First-principles data

Crystal & Space group & Case & Method & Remark & Result \\
\hline
Sr4SbCl5 & Immm & - & optB86b-vdW & doubtful & reciprocal of the direction-averaged inverse hole effective mass 0.523 m_e \\
KNaAg2C4N4 & P2/m & at 2 GPa & DFT-PBEsol & - & a-axis lattice constant 6.470 Å; b 3.598 Å; lattice parameter c 8.697 Å; D_calc 3.135 g/cm3; nearest-neighbor distance averaged over all atoms 1.540 Å; shortest Ag–X distance (X in the first shell) 2.007 Å \\
ordered Sn0.5Ge0.5Se2 & I-4 & - & rev-vdW-DF2 & doubtful: it relaxed to a cell whose proportions differ from the given one's by over 8% & calculated VBM–CBM gap 0.98 eV \\
TiP2O6F2 & P-3 & - & HSE06+D3 & - & volume per atom 13.0 Å^3/atom \\
copper gold vanadium oxide (CuAuV2O6) & R3 & - & r2SCAN+rVV10 & doubtful: it relaxed to a cell whose proportions differ from the given one's by over 8% & volume per atom 10.8 Å^3/atom \\
Hf-Co compound HfCo5 & Cmmm & - & TASK & - & D(E) averaged from about 0.2 eV below to about 0.2 eV above E_F 0.662 states/eV per atom; spin polarisation near the Fermi level -66.89 %; maximum local spin moment 1.755 μB \\
Zr3V3SiAs2 & P-62m & - & AM05 & doubtful: it includes the strain energy of another functional's geometry & ΔE_f -0.83 eV atom⁻¹ \\
cesium gold iodide (Cs2AuI) & Fm-3m & - & SevenNet-l3i5 (machine-learned potential) & - & speed of sound (longitudinal, polycrystalline) 1.746 km/s; speed of sound (shear waves, polycrystal) 0.839 km/s; Debye temperature from elastic constants 78.16 K \\